formula  space group  method  remark  average volume per atom [Å³/atom]
MnGaNO  Pca2_1, orthorhombic  GGA-PBEsol  not the ground state  12.2